Calculations on a pair made of a C atom occupying an Al lattice site and a Zr atom occupying an Al lattice site in α-Al2O3 (charge -1, spin 1/2, about C1 symmetry, nucleus: O with 1 C at 1.28 Å and 3 Al at 1.90 to 2.23 Å, 1.28 Å from the atom with the most spin) with r2SCAN on HSE06 geometries (remark: this charge is never the stable one; in a test radical the isotropic part was over 25% off the all-electron value) yield an isotropic hyperfine parameter a for ¹⁷O of -18.8 MHz and a uniaxial hyperfine constant b of the oxygen-17 nucleus (A∥ = a + 2b) of -14.7 MHz.
With r2SCAN+rVV10, we obtain for a Pca2_1 ZrO2 (001) slab in vacuum (6 cation layers) (polar axis c, 1 by 2 cell, positive face plus 2 OH⁻, negative face plus 2 H⁺, Ce for Zr (1) per 53 Å² cell, middle-layer dopants) (remark: not checked against measurements; sensitive to the arrangement of H; the k-mesh can miss a band edge) an ionization energy at the positive polar face of 6.83 eV, an ionization potential of the negatively polarized surface of 5.70 eV, an electron affinity of the positive polar surface of 4.67 eV, an EA (negative polar face) of 3.54 eV and a calculated energy band gap (counting any surface states) of 2.16 eV.
With PBEsol on HSE06 geometries, we obtain for a pair made of a C atom occupying an O lattice site and a Nb atom occupying a Hf lattice site in baddeleyite-type HfO2 (charge -2, spin 1/2, on the O site with 4 Hf at a mean 2.20 Å, about C1 symmetry, nucleus: O with 2 Hf at 2.03 to 2.09 Å and 1 Nb at 2.10 Å, 2.1 Å from the atom with the most spin) an isotropic hyperfine parameter a for ¹⁷O of 4.39 MHz, a uniaxial hyperfine constant b of the oxygen-17 nucleus (A∥ = a + 2b) of -2.38 MHz and a N↑ − N↓ in the atom's Voronoi cell of 0.037 electrons.
With RPBE//rev-vdW-DF2, we obtain for adsorbed SiH3SiH2 on the silicon-terminated (10-12) surface of NbSi2 already bearing 7.8 CH3O per square nanometer (slab cell with a surface area of 1.53 nm²) (remark: the same calculation in rev-vdW-DF2 missed its lab check on clean surfaces; the surface itself rearranges; an adsorbed state may be short-lived; the clean surface was searched harder than the layer) an adsorption energy difference from the bare surface (positive if weaker) of 2.44 eV.
Calculations on the gas-phase dissociative electron attachment e⁻ + PCl2(OSiMe3) → PCl2 + OSiMe3⁻ with CCSD(T)//ωB97X-D3(BJ) (remark: not checked against measurements) yield a thermochemical threshold Eth(0 K) of 1.44 eV.
With r2SCAN on PBEsol geometries, we obtain for antisite disorder in RuAl (Pm-3m) (long-range order parameter 0.00, where 1 is ordered and 0 random, begun with parallel moments) (remark: a cell changed shape, which a film might not allow; it may no longer have this structure; this functional tends to overestimate metals' moments; relaxed without spin) a magnetic moment magnitude averaged over atoms of 0.01 μB and a maximum magnitude of the on-site magnetic moment of 0.61 μB.
Calculations on thermal ALD of Mo on Mo(321) from Mo(PhEt)2, then O2 (doses: 10 Pa for 2 s then 100 Pa for 10 s, with 5 s purges, PhEt: ethylbenzene) with a mean-field microkinetic model on RPBE//rev-vdW-DF2 (worse than guessing on published processes) (remark: this model missed its lab check; the growth of metal is probably false, as such processes give oxides; every site acts as a step edge in the model; the precursor already loosens a ligand as it lands; the model has no sink for the precursor's carbon, so any that stays limits growth; saturation is unsure, as dense layers rebuild the surface; self-limited growth, with solid Mo4O11 favoured; the precursor alone deposits more if its residues can form a compound; growth that counts as self-limited may still rise with the dose) yield a net Mo GPC at 400 °C of 23 atoms/nm².
Calculations on an ordered monolayer of the carboxylic acid C7H5F9O2 (R-COOH → RCOO* + ½ H2, R = 1H,1H,2H,2H-perfluorohexyl) on pristine Ag(111) (2.32 molecules/nm², 1 per cell) with rev-vdW-DF2 (remark: not checked against measurements) yield an average reaction energy per adsorbate (uncoated surface and gas as reference, negative = favourable) of -0.62 eV, a SAM formation energy per area vs the unfunctionalized surface and gas-phase precursor (favorable when negative) of -1.4 eV/nm² and a surface work function prior to functionalisation of 4.78 eV.
With r2SCAN+rVV10, we obtain for rock salt GaN with Ca on 18.8% of the cation sites and compensating vacancies on 6.25% of the N sites (stress-free, one quasi-random Ga39Ca9N45 cell) (remark: this method missed its lab check) an E − Ewz of 421.5 meV per formula unit.
With PBE0-D3(BJ)/SMD//B3LYP-D4, we obtain for the aqueous cleavage of the Si-Si bond of Si(OSiH3)(SiH3)(OH)-SiH3 (a cluster model of silicon with oxygen) by F⁻ (3 extra explicit H2O, [etchant] = 1 M, associative alternative to the lowest pathway found) (remark: this method missed its lab check; rough, as a constrained structure stands in for a saddle) a Gibbs free energy barrier at 25 °C (largest rise from the reactants or any preceding minimum) of 48.3 kJ mol⁻¹.
Calculations on Cl2 + Si(OH)2(SiH3)2 → SiCl(OH)2(SiH3) + SiH3Cl (in water) (undissociated solutes at 1 mol L⁻¹ in pure water, no explicit solvent molecules) with ωB97M-V/C-PCM//B3LYP-D4 (remark: checked against only a few measurements) yield a Gibbs free energy change for the reaction at 25 °C of -393.9 kJ mol⁻¹.
With ωB97X-D3(BJ), we obtain for the gas-phase formation of Nb(NH2)4F and HF from Nb(NH2)3F2 and NH3 by protonolysis a reacting Nb-F bond length in reactant 1 of 1.90 Å, a Mayer bond index for the Nb-F bond that reacts in the first reactant of 0.94, an atomic charge of Nb in the first reactant from Hirshfeld population analysis of 0.96 e, an internuclear distance of the reacting H–N bond in the second reactant of 1.01 Å and a Mayer bond order of the second reactant's reacting hydrogen–nitrogen bond of 1.00.
With ωB97M-V/C-PCM//B3LYP-D4, we obtain for the aqueous oxidation of the Si-Si bond of SiF-Si across the dimer of a nine-atom cage cut from Si(100) and capped with H (a cluster model of silicon) by HO2⁻ (reactants plus 3 explicit H2O, etchant conc. 1 M, multistep oxidative route) (remark: this method missed its lab check; no saddle was found, so a constrained structure stands in for it) a relative Gibbs energy of TS1 (Si-O formation, 25 °C, separated reactants taken as zero) of 32.9 kJ mol⁻¹.
Calculations on a surface Co atom (bonded to 9 Co, and to Cl and In of the adsorbate; 0.1 Å above the adsorbate-free surface's top heavy atom) beside reacted InCl3 (split into In (on Co) and 3 × Cl (on Co)) on pristine Co(0001) (areal coverage of 1.19 per square nanometer) with PBEsol ΔSCF on r2SCAN+rVV10 geometries (remark: its lab check passed, but had no case like this; other products may be lower; about the mean of a spin-split line) yield a cobalt 2p3/2 core-electron binding energy shift (ΔCEBE) from the same level in the substrate of -0.21 eV.
With r2SCAN meta-GGA, we obtain for Pd on Zn's site in wurtzite ZnO (P63mc) (charge +1, 3 unpaired electrons) a Pd off-site displacement Δr of 0.04 Å.
With r2SCAN+rVV10, we obtain for the reaction O-AlMe2* + Me2NNH2 → O-AlMe(NHNMe2)* + CH4 (co-reactant's ligand exchange; following O-H* + AlMe3 → O-AlMe2* + CH4; the grafted Al is bonded to one O and one OH of the surface) on α-cristobalite SiO2(101) slab with 4.9 single Si–OH groups per square nanometer of surface (A_cell = 1.63 nm²) (remark: not checked against measurements; includes a rearrangement of the surface) a reactant adsorption energy (negative if bound) of -1.20 eV.
Calculations on the gas-phase dissociation Fe(CO)3(thf) → Fe(CO)2(thf) + CO (thf: tetrahydrofuran) with ωB97M-V//ωB97X-D3(BJ) (remark: not checked against measurements; spin-contaminated) yield an energy required to break the bond at T = 0 K of 1.29 eV.
Calculations on a pair made of a B atom occupying an Al lattice site and a Li atom occupying an Al lattice site in wurtzite AlN (P6_3mc) (charge 0, spin 1, about C1 symmetry, nucleus: Al with 4 N at 1.87 to 1.91 Å, 4.73 Å from the atom with the most spin) with PBEsol on HSE06 geometries yield a ²⁷Al nuclear quadrupole coupling constant (NQCC) of 4.74 MHz and a N↑ − N↓ in the atom's Voronoi cell of 0.000 electrons.
Calculations on an O atom (neighbours Ga at 1.86 Å (which has 4 O), Zn at 1.90 Å (4 O), Ga at 1.98 Å (4 O); 2.57 Å from the defect) at an O vacancy (charge +1; the missing O was bonded to 2 Ga and 1 Zn; nearest metals Ga at 1.7 Å, Ga at 2.5 Å, Zn at 2.6 Å, Ga at 2.9 Å and Ga at 3.5 Å) in amorphous indium gallium zinc oxide with an atomic ratio of In:Ga:Zn = 1:4:1 with HSE06 on r2SCAN geometries (remark: not checked against measurements; a learned potential made the glass; it may ionize in a larger cell; this form is never the stable one in HSE06) yield an isotropic ¹⁷O hyperfine constant a_iso of -125 MHz, a smallest-magnitude principal component of the oxygen-17 hyperfine interaction of -117 MHz, a principal ¹⁷O HFCC (middle in magnitude) of -118 MHz and a principal ¹⁷O hyperfine coupling constant of largest magnitude of -139 MHz.
Calculations on a shorted FeCAP made of (001)-oriented Pca21 Hf0.5Zr0.5O2 and (111)-oriented, tantalum-terminated TaN electrodes (8-cation-layer single-domain film, chemically ordered alloy, rock-salt TaN electrodes strained to match it, abrupt interfaces, polarization relative to cubic fluorite, N-enriched top interface (1/2 atom added per outermost cation), polarized toward the bottom electrode) with RPBE on r2SCAN+rVV10 geometries (remark: not checked against measurements; an electrode reconstructed) yield an out-of-plane internal field E_int in the film (positive if parallel to the polarization) of 4.2 MV/cm.
Calculations on a surface O atom (bonded to H and Ga, and to Hf of the adsorbate; 0.1 Å below the adsorbate-free surface's top heavy atom; one of 2 alike) beside reacted Hf(NMe2)4 (turned into C8H26HfN4 (with H2 from the slab, on O)) on hydroxylated β-Ga2O3(010) surface with 5.8 terminal and 5.8 bridging OH groups per nm² (areal coverage of 0.73 per square nanometer) with HSE06 ΔSCF on r2SCAN+rVV10 geometries (remark: its lab check passed, but had no case like this; other products may be lower) yield a binding energy Eb of the oxygen 1s level with respect to the vacuum level of the surface without adsorbates (calibrated to one measured line) of 537.03 eV and an oxygen 1s core-electron binding energy shift (ΔCEBE) from the same level in the substrate of 1.28 eV.
Calculations on a free-standing 0.81 nm diameter [111] nanowire of Ir (Fm-3m) (24 atoms per repeat) with r2SCAN meta-GGA (remark: magnetic here, unlike the bulk, perhaps spuriously; functionals differ widely on its moments; another spin state competes) yield a sum of local magnetic moments per 24-atom cell of 0.02 μB.
Calculations on Al(CH3)2Cl* → Al(CH3)2* + Cl* on Rh-precovered Al/Rh-terminated RhAl(110) (15.8 Rh/nm²) (slab cell with a surface area of 1.01 nm²) with RPBE//rev-vdW-DF2 (remark: an adsorbed state may be short-lived; it may split as it lands) yield an activation energy (Ea) relative to the adsorbed reactant state of 0.16 eV.
With r2SCAN+rVV10 on rev-vdW-DF2 geometries, we obtain for an ordered monolayer of the thiol C12H26S (R-SH → RS* + ½ H2, R = dodecyl) on Ta-terminated (0001) face of θ-TaN (5.38 molecules/nm², 2 per cell) (remark: not checked against measurements; the uncoated surface has a lower, rebuilt form) an average reaction energy per adsorbate (uncoated surface and gas as reference, negative = favourable) of -3.79 eV.